Calculated properties

compound	symmetry	case	method	remark	result
Hg7Cd24TaTe32	P-42m	-	r2SCAN+rVV10	the magnetic order is undecided	total magnetic moment per atom 0.03 μB/atom
NaTl3Se4	P4/mcc	-	r2SCAN+rVV10	-	incompressibility 30 GPa
(110)-oriented Ag2CuPSe4 surface	I-4	-	DFT-r2SCAN	perhaps lowered by a distortion	surface energy σ 0.35 J/m^2
(310)-oriented AgMgGaTe3 surface	C2221	-	band alignment in G0W0 (on r2SCAN's bands)	-	EA (G0W0) 4.19 eV
ordered In0.5Al0.5Se	I4/mcm	-	r2SCAN+rVV10	-	modulus of rigidity 27 GPa; tensile modulus 65 GPa
NSF3	Pnma	-	HSE06+D3	-	computed lowest direct bandgap 6.37 eV; density 2.19 g/cc; ΔE vs. competing phases 468 meV/atom
LiTi16C8As7	P-6m2	-	DFT-r2SCAN	-	heat of formation -0.93 eV atom⁻¹
Pd5Au7	C2/m	(31-3) surface	RPBE	-	surface energy σ 0.86 J/m^2
Gd2Ni2In	Cmmm	-	DFT-r2SCAN	-	incompressibility 81 GPa
Mn2Sc2O7	Fd-3m	-	DFT-HSE06	-	computed energy gap 3.01 eV
Ti11B24As	R-3m	compare: mixture	DFT (LDA)	-	V_0 (LDA) 8.33 Å^3/atom; formation energy in the local density approximation -0.933 eV atom⁻¹
Sr2Hf3O8	C2/m	-	DFT-r2SCAN	-	total magnetic moment per atom 0.00 μB/atom